Crystal  Space group  System  Functional  Remark  Result
AgCu  P4/mmm, no. 123  -3% uniaxial strain along [001]  MS2  doubtful: the k-mesh, or the interpolation on it, may be too coarse  energy difference ΔE with respect to the unstrained lattice 4.181 meV per atom; uniaxial stress (tension positive) -1.860 GPa
Hf2Ge  I4/mcm, no. 140  +3% biaxial strain in the (100) plane, other dimensions held  PET-MAD-S 1.6 (machine-learned potential)  -  energy difference ΔE with respect to the unstrained lattice 29.50 meV per atom; average in-plane normal stress (+ tensile, − compressive) 7.822 GPa
ordered Hf0.5Zr0.5O2  P-4m2, no. 115  +1.2% uniaxial strain along [001]  revPBE  -  energy difference ΔE with respect to the unstrained lattice 1.130 meV per atom; uniaxial stress (tension positive) 2.536 GPa
ordered Mg0.5Zn0.5O  P4/mmm, no. 123  -4.5% uniaxial strain along [100], other dimensions held  PBE+D3  -  energy difference ΔE with respect to the unstrained lattice 20.24 meV per atom; uniaxial stress (tension positive) -15.58 GPa